* 2H-silicon carbide, +1.6% biaxial strain in the (10-10) plane: DFT-LDA calculated Eg^dir 3.801 eV; vs expt.: unstrained SiC (3C, F-43m): smallest direct gap 6.0 eV (298 K)
* rhombohedral Ga2O3 (gallium(III) oxide) (R-3, rhombohedral): DFT (PBEsol) calculated Eg^dir 2.920 eV; vs expt.: Ga2O3 (β, monoclinic, C2/m): smallest direct gap 4.76 eV
* monoclinic Nb4Ta2CN2 (C2, monoclinic), -1% uniaxial strain along [001]: DFT (PBE) density of states N(E) averaged over approximately EF ± 0.2 eV 0.333 states/eV per atom, energy difference ΔE with respect to the unstrained lattice 1.618 meV/atom, uniaxial stress σ (positive in tension) -3.605 GPa
* hexagonal Mg6BSi2 (P-62m, hexagonal): r2SCAN meta-GGA electronic DOS g(EF) 0.167 states/eV per atom
* orthorhombic Hg3CuS4 (Pmm2, orthorhombic), +2% biaxial strain in the (010) plane: DFT (PBE) density of states N(E) averaged over approximately EF ± 0.2 eV 0.426 states/eV per atom
* monoclinic ordered Li2Mg0.5Cd0.5O2 (C2/m, monoclinic): MACE-MPA-0 (machine-learned potential) (remark: without LO-TO splitting) highest Γ-point phonon frequency 568 cm-1
* trigonal ordered Hg0.5Cd0.5S0.75Se0.25 (P3m1, trigonal), on the lattice of Hg2Zn2S3Se: r2SCANh calculated Eg^dir 0.894 eV
* orthorhombic NiCoFeMn (Pmm2, orthorhombic), +0.8% uniaxial strain along [100]: MEAM (force field) volume per atom 12 Å³ per atom
* orthorhombic ordered In0.75Ga0.25Te0.875S0.125 (Amm2, orthorhombic), -2% uniaxial strain along [100]: PET-OMat-S (machine-learned potential) energy difference ΔE with respect to the unstrained lattice 1.856 meV/atom, uniaxial stress σ (positive in tension) -0.952 GPa
* trigonal Al3SbAs2 (P3m1, trigonal): DFT (PBE) (remark: doubtful) relative permittivity εr (electronic contribution, averaged over directions) 10.84
* triclinic AgV6Ti2O13 (P1, triclinic): PBE+U a-axis lattice constant 6.556 Å, b 6.577 Å, cell parameter along the c axis 6.577 Å
* beta-germanium nitride (P6_3/m, hexagonal), started as P63/m: DFT (PBE) calculated Eg^dir 1.746 eV
* monoclinic MgNaBO3 (C2/c, monoclinic), +1% uniaxial strain along [100]: CHGNet 0.3.0 (machine-learned potential) energy difference ΔE with respect to the unstrained lattice 0.497 meV/atom, uniaxial stress σ (positive in tension) 1.481 GPa
* ZnCl2 (zinc chloride), 2D sheet: PBE+D3(BJ) electron affinity 3.3 eV
* tetragonal ordered Sn0.5Ge1.5Pb (I-4m2, tetragonal): DFT (PBE) density 6.438 g/cc, average nearest-neighbor distance 2.747 Å, a-axis lattice constant 4.497 Å, cell parameter along the c axis 19.16 Å, average nearest-neighbor distance at the 4-coordinate Pb site 2.778 Å
* orthorhombic MnNi (Amm2, orthorhombic), at 15 GPa: rev-vdW-DF2 density of states N(E) averaged over approximately EF ± 0.4 eV 1.313 states/eV per atom, largest single-site spin moment (m_max) 1.561 μB